Simulation summary

Task: estimate the PBEsol result for a Na_Mg center in MgCoGeO₄ (Imma) (1 in every 4 substituted).
Answer: a 5.893 angstrom, length of lattice vector b 5.880 angstrom, c-axis length 8.351 angstrom, ⟨dNN⟩ (dopant site, 6-fold coordination) 2.180 angstrom and relative change in volume per atom 0.569 %

Q: What does PBEsol give for the (100) facet of RuCoNi (P2₁/m) (film thickness 8.7 Å)?
A: The work function is 4.84 eV.

Task: estimate the PBEsol result for a neutral Cd vacancy (site 6 of 6) in Cd3Se2Te (P3m1) (36-atom cell) (remark: doubtful).
Answer: net spin magnetic moment per cell 0.335 Bohr magnetons and maximum local spin moment 0.040 Bohr magnetons

Task: estimate the PET-OMat-S (machine-learned potential) result for Co₂Ag (I4/mmm).
Answer: C44 73.07 GPa, ν_VRH 0.320, speed of sound (longitudinal, polycrystalline) 4.632 km s⁻¹, polycrystalline transverse sound velocity 2.385 km s⁻¹ and Debye temperature from elastic constants 335.9 K

Task: estimate the PBEsol result for Cd2Hg3Se2Te3 (Imm2).
Answer: heat of formation -0.26 eV per atom

Task: estimate the r²SCAN result for ordered Zr₀.₂₅Ti₀.₇₅O₂ (P2).
Answer: a 4.669 angstrom, length of lattice vector b 5.563 angstrom and c-axis length 4.978 angstrom

Task: estimate the rVV10 result for the (001) surface of NiSi (Pmmn) (14.0 Å film).
Answer: work function 4.62 eV
Measurements on NiSi (Pnma) find a work function of 4.84 eV.

Task: estimate the PBE result for In₂TeS₂ (Imm2).
Answer: mass density 4.514 g/cm^3, average nearest-neighbor distance 2.595 angstrom, a 4.060 angstrom, length of lattice vector b 13.20 angstrom, c-axis length 5.784 angstrom and average distance from Te to its 2 nearest neighbors 2.744 angstrom